DFT results

When rhombohedral NiRbF₆ (space group No. 166) is calculated with SevenNet-l3i5 (machine-learned potential), the bulk elastic modulus is 32 GPa.
We ran HSE06 on δ-Ni₃Nb (uniaxial strain ∥ [100]: -3%) and found that its calculated E_gap is 0.00 eV.
We ran PET-OMAD-S (machine-learned potential) on cubic AlNiTi₆ (space group No. 200) ((001) biaxial strain, ε = -0.5%) and found that its total energy per atom referenced to zero strain is 0.544 meV atom⁻¹ and its average in-plane normal stress (+ tensile, − compressive) is -1.151 GPa.
When monoclinic Ga₄CaO₇ (space group No. 15) (uniaxial strain ∥ [100]: +1.6%) is calculated with r2SCAN (remark: doubtful), the hole effective mass (harmonic mean over directions) is 1.784 m_e.
We ran HSE06 on Zn5Ir6Al (space group Immm) (-1% uniaxial strain along [100]) and found that its N(E) within ~0.4 eV of EF is 0.369 states/eV per atom, its total energy per atom referenced to zero strain is 1.356 meV atom⁻¹ and its uniaxial stress σ (positive in tension) is -3.066 GPa.
We ran HSE06 on rhombohedral PdSrBr₆ (space group No. 148) (uniaxial strain ∥ [1-100]: +2%) and found that its mean atomic volume is 31.4 A^3/atom.
When monoclinic Mg₃SrSiN₄ (space group No. 8) is calculated with PBEsol (remark: doubtful), the hole effective mass (harmonic mean over directions) is 1.137 m_e.
When rhombohedral Sb₂Sc₂Se₃Te₃ (space group No. 160) ((0001) biaxial strain, ε = -1%) is calculated with HSE06+D3, the mean atomic volume is 27.3 A^3/atom.
When rock-salt ZnO (space group Fm-3m) (-1% uniaxial strain along [111]) is calculated with PET-MAD-S 1.6 (machine-learned potential), the total energy per atom referenced to zero strain is 0.731 meV atom⁻¹ and the uniaxial stress σ (positive in tension) is -2.411 GPa.
When rhombohedral CuAl₂Co₂ (space group No. 160) is calculated with MACE-MPA-0 (machine-learned potential), the formation energy from the elements is -0.12 eV/atom.
When tetragonal Ga₂AuRh₄Fe (space group No. 123) ((001) biaxial strain, ε = -3%) is calculated with PET-OMat-S (machine-learned potential) (remark: doubtful: it relaxed to a cell whose proportions differ from the given one's by over 8%), the total energy per atom referenced to zero strain is 5.899 meV atom⁻¹ and the average in-plane normal stress (+ tensile, − compressive) is -1.816 GPa.
When trigonal Nb₃ZrC₂P₂ (space group No. 156) is calculated with MACE-MPA-0 (machine-learned potential), the arithmetic mean of the Voigt and Reuss shear moduli is 122.4 GPa, the Hill Young's modulus EH is 311.0 GPa, the elastic constant C11 is 358.8 GPa, the elastic constant C12 is 132.5 GPa, the elastic constant C13 is 170.4 GPa and the elastic constant C33 is 378.0 GPa.